DFT results

Formula & Space group & Case & Functional & Remark & Result \\
\hline
titanium palladium phosphide (TiPdP) & Pnma, orthorhombic & (001) facet, 3.6 Å slab & HSE & doubtful: it includes the strain energy of another functional's geometry & surface energy per unit area 1.86 J m-2 \\
Ba2Ag2S2Se & P-1 & I substituting for S, 1 in 10 & r²SCAN & - & unit cell dimension a 4.502 Å; cell parameter along the b axis 6.363 Å; c-axis length 7.757 Å; average distance from the impurity site to the 2 nearest atoms 3.240 Å; ΔV/V (per-atom volumes) 1.919 % \\
intermetallic Ti$_3$Bi & I4/mcm, tetragonal & (100) facet, 10.7 Å slab & r²SCAN & - & mean nearest-neighbour distance 2.691 Å; slab thickness d between the centres of the outermost atoms 9.200 Å; minimum atomic pair distance r$_{min}$ 2.535 Å \\
Rb$_2$Cd$_2$SSe$_2$ & C2/m, monoclinic & (110) facet, 8.1 Å slab & HSE & - & electron affinity 2.05 eV \\
copper titanium chromium sulfide (Cu$_2$Ti$_3$CrS$_8$) & R$\bar{3}$m, rhombohedral & - & HSE & not the ground state; doubtful & DOS spin polarization near E$_F$ -72.56 % \\
cobalt aluminum silicide (Co$_2$AlSi$_2$) & P$\bar{3}$m1, trigonal & substitutional In impurity at the Al site (In$_\text{Al}$), 1 out of 9 & PET-OMAD-S (machine-learned potential) & - & ΔE$_{sub}$ 2.11 eV \\
IrB & P4/nmm & - & r²SCAN & - & mean atomic volume 10.7 Å³/atom \\
intermetallic Y$_3$NbRu$_4$ & P4/mmm, tetragonal & - & PET-OMat-S (machine-learned potential) & without LO-TO splitting & highest Γ-point phonon frequency 247 1/cm \\
La2Rh2Pd & P4/mbm & (100) surface, 3.7 Å film & GGA-PBEsol & - & work function φ 2.95 eV \\
intermetallic TiV$_2$Ir & Ama2, orthorhombic & (110) facet, 9.8 Å slab & GGA-PBEsol & - & surface energy per unit area 3.16 J m-2 \\
Sr3VPO8 & R3m & - & LDA+U & doubtful: it includes the strain energy of another functional's geometry & mixing enthalpy with respect to R$\bar{3}$m Sr$_3$V$_2$O$_8$ and R$\bar{3}$m Sr$_3$P$_2$O$_8$ 7.876 meV atom⁻¹ \\
CoPd5Cu6Sn4 & Fmmm & - & PET-OMat-S (machine-learned potential) & - & mean atomic volume 15.2 Å³/atom \\